Calculated properties

Task: estimate the DFT-r2SCAN result for Nb4InB2P (space group P-6m2).
Answer: CIELAB lightness L* 75, a* 0.00, CIELAB b* -1 and CIELAB chroma 1

Task: estimate the r²SCAN+rVV10 result for PdSbTe4 (space group P2/m).
Answer: ε2 at 0.5 eV excluding the intraband (Drude) term 105, ε2 at 0.75 eV excluding the intraband (Drude) term 71, ε2 at 1 eV excluding the intraband (Drude) term 60, ε2 at 1.25 eV excluding the intraband (Drude) term 55, ε2 at 1.5 eV excluding the intraband (Drude) term 38 and ε2 at 2 eV excluding the intraband (Drude) term 16

Q: What does DFT-r2SCAN give for CoRhTiSe4 (space group Cm)?
A: The linear pressure coefficient of Eg is -27.7 meV/GPa, the calculated band-gap deformation potential dE_g/d ln V is 1.61 eV, the calculated V(∂Eg^dir/∂V) is 0.76 eV, the d ln M/d ln V is 0.29 and the K is 58.1 GPa.

Task: estimate the DFT-r2SCAN result for Yb5Ru19P12 (space group P-62m).
Answer: Yb-5d N(EF) per eV per Yb atom 0.32, Yb-4f N(EF) per eV per Yb atom 2.81, Ru-4d N(EF) per eV per Ru atom 0.81 and P-3p N(EF) per eV per P atom 0.15

Q: What does DFT-r2SCAN give for MnNi2Al5 (space group I4/mmm)?
A: The number of 3d electrons per manganese atom in filled states is 5.9, the DOS-weighted average of E − EF over occupied Mn 3d states is -2.66 eV, the number of 3d electrons per nickel atom in filled states is 9.0, the DOS-weighted average of E − EF over occupied Ni 3d states is -2.59 eV, the number of 3p electrons per aluminum atom in filled states is 2.3 and the DOS-weighted average of E − EF over occupied Al 3p states is -4.51 eV.

Task: estimate the DFT-r2SCAN result for Nb3Se5 (space group P1).
Answer: minimum Nb–Se interatomic distance 2.48 Å

Q: What does DFT-r2SCAN give for La2Pt5Ga3 (space group Ibam)?
A: The ωp is 2.71 eV, the Fermi velocity vF (rms) is 3.26 ×10⁵ m/s, the product of electrical resistivity ρ and carrier mean free path λ is 23.9 ×10⁻¹⁶ Ω m², the smallest intraband plasma frequency is 2.47 eV, the largest intraband plasma frequency is 2.88 eV and the product of resistivity and electron mean free path along the most favourable axis is 20.6 ×10⁻¹⁶ Ω m².

Task: estimate the DFT-r2SCAN result for ScPd2 (space group C2/m).
Answer: Bader partial charge averaged over Sc sites 1.62 e and Bader partial charge averaged over Pd sites -0.81 e